Compound	Symmetry	Method	Total magnetic moment per atom [μB/atom]
ScMnRuSi2	I-4m2	r2SCAN+rVV10	0.6